Computed values

| compound | symmetry | system | method | remark | result |
|---|---|---|---|---|---|
| clean ruthenium (0001) surface | - | reaction C2H5O* + H2O → EtOH + OH* at a full inhibitor layer of ethanol (bound by EtOH → C2H5O* + ½ H2; 5.7 per nm²), 1.57 nm² cell | r²SCAN+rVV10 | this method missed its lab check on layers' densities and losses; a barrierless path may exist; includes a rearrangement of the surface | reaction barrier from the adsorbed state 0.07 eV |
| Si-for-Ga substitution with extra H near the interface of a-SiO$_2$ capping a-InGaZnO$_4$ (model 2) | - | 4.2 Å into the amorphous InGaZnO4 from interface 1 | DFT-r2SCAN | one site in one model; not checked against measurements | E$_B$, positive when bound, relative to interstitial H 5.0 Å deep in amorphous InGaZnO$_4$, E$_F$ = E$_{VBM}$ of amorphous InGaZnO$_4$ -0.24 eV; binding energy (positive if bound) relative to interstitial H 5.0 Å into the amorphous InGaZnO$_4$, Fermi level at mid-gap of amorphous InGaZnO$_4$ -0.24 eV; H binding energy relative to interstitial H 5.0 Å into a-InGaZnO$_4$, positive if bound, E$_F$ at the CBM of a-InGaZnO$_4$ -0.24 eV |
| interstitial F in the stack Ru(0001)/amorphous SiO$_2$/Ru(0001), with 1.1 additional O/nm² | - | 3.5 Å inside the electrode from interface 2, 10.5×10¹³ per cm² | DFT-PBEsol | one site in one model | Bader charge of the F atom -0.67 e |
| polar orthorhombic (Pca21) ZrO2 with N on 1.56% of the anion sites and F on 1.56% of the anion sites | - | stress-free, Zr32O62NF cell | DFT-HSE06 | not checked against measurements | ε$_∞$ (mean) 4.70 |
| interstitial H atom in the vicinity of the a-HfO$_2$/a-InGa$_3$Zn$_2$O$_8$ interface | - | 1.4 Å into the amorphous InGa3Zn2O8 from interface 1, bonded to 1 O at charge +1, bonded to 1 In + 1 Zn at charge -1 | TASK | one site in one model; shallow levels aren't counted | stable charge q between the valence and conduction band edges of a-InGa$_3$Zn$_2$O$_8$ 1 e |
| monoclinic (P21/c) Hf$_{0.5}$Zr$_{0.5}$O$_2$ with Gd on 3.12% and Ga on 3.12% of cation sites and compensating vacancies on 1.56% of O sites | - | stress-free, one quasi-random Hf15Zr15GdGaO63 cell | r²SCAN+rVV10 | - | average clamped static dielectric constant 18.6; smallest eigenvalue of the static ε$_r$ tensor at zero strain change 15.9; second-largest principal static permittivity at constant strain 19.5; largest principal static relative permittivity ε^S 20.5 |
| Pt(CH3)3Cp adsorbed on Si-terminated PtSi(011) (axes b < a < c) | - | - | rev-vdW-DF2 | - | adsorption-induced change in zero-point energy 0.02 eV; q$_{ads}$ (Bader) 0.04 e; adsorption-induced work function change at a coverage of one adsorbate per 1.58 nm² -1.06 eV; highest harmonic vibrational frequency of the adsorbate 3149 cm⁻¹ |
| gas-phase protolysis SiH3N(CH3)2 + N2H4 → SiH2(N(CH3)2)(NHNH2) + H2 | - | - | transition-state theory with Eckart tunneling on PBE0-D3(BJ)//ωB97X-D3(BJ) | the same calculation in ωB97M-V missed its lab check on rates | log₁₀ of the second-order rate constant (cm³ molecule⁻¹ s⁻¹) in the infinite-pressure limit at 100 °C -31.0; log₁₀ of the second-order rate constant (cm³ molecule⁻¹ s⁻¹) in the infinite-pressure limit at 200 °C -27.7; log₁₀ of the second-order rate constant (cm³ molecule⁻¹ s⁻¹) in the infinite-pressure limit at 300 °C -25.5; log₁₀ of the second-order rate constant (cm³ molecule⁻¹ s⁻¹) in the infinite-pressure limit at 400 °C -23.8 |
| amorphous form of InGaZnO$_4$ | - | Ga atom (bonded to 4 O; 3.66 Å from the defect) at interstitial H (charge -1; as a hydroxyl; nearest metals Zn at 2.4 Å, Zn at 2.5 Å, Ga at 2.5 Å, Ga at 2.5 Å and In at 2.8 Å) | HSE06 on r²SCAN geometries | such values missed their lab check; a learned potential made the glass; metals trap two of the electrons, and in HSE06 such forms are almost never as stable as charge +1 | C_Q (e²qQ/h) of ⁷¹Ga -13.8 MHz |
| gas-phase reaction e + W(CO)$_2$(NH$_3$) → NH$_3$⁺ + W(CO)$_2$ + 2e | - | - | r²SCAN-D4//ωB97X-D3(BJ) | not checked against measurements | thermochemical onset at 0 K 11.39 eV |
| 4H-silicon carbide | P6$_3$mc | defect pair of the C self-interstitial and vanadium on the Si site, 4H polytype, charge -1, C3v symmetry, local vibrational mode: the only one, an asymmetric C-C-V stretch | HSE06 at r²SCAN's lattice | - | harmonic wavenumber 1585 cm⁻¹ |
| gas-phase dissociative electron attachment e⁻ + RuMeCl2 → RuCl2 + CH3⁻ | - | - | r²SCAN-D4//ωB97X-D3(BJ) | not checked against measurements | thermochemical onset at 0 K 2.08 eV |
| an O vacancy with added 2 H near the interface of amorphous Al2O3 on β-Ga2O3(-201) | - | 1.1 Å into the β-Ga2O3 from interface 1 | DFT-HSE06 | one site in one model; the passivant doesn't stay bonded at the defect; includes a wider rearrangement of the stack; not checked against measurements | passivation reaction energy (negative if exothermic) exchanging atoms with H2 molecules (Fermi level at mid-gap of β-Ga2O3) -2.25 eV |
| amorphous Si$_3$N$_4$ surface with 4.3 NH$_2$ nm⁻² and 4.3 NH nm⁻² | - | reaction ZrCp(NMe2)3 → ZrC11H23N3* (in which the surface's N-Si bond parts; ZrCp(NMe2)3 = (cyclopentadienyl)tris(dimethylamido)zirconium), 1.16 nm² cell | ωB97M-V//r²SCAN+rVV10 | not checked against measurements; its edge-sharing tetrahedra may be unusually reactive; one patch of a glass that a learned potential made; other bonds change too; the slab has a lower form | E(adsorbed products) − E(separated reactants), with the surface annealed -1.59 eV |
| gas-phase electron-impact dissociative ionization e + HCN → CN⁺ + H + 2e | - | parent molecule: hydrogen cyanide | B2GP-PLYP-D3(BJ)//ωB97X-D3(BJ) | this method's mean absolute error is over its lab check's limit | thermochemical onset at 0 K 19.52 eV |
| the gas-phase dissociative ionization e⁻ + AlF2I → AlF2⁺ + I + 2 e⁻ | - | - | ωB97M-V//ωB97X-D3(BJ) | not checked against measurements | thermochemical onset at 0 K 12.03 eV |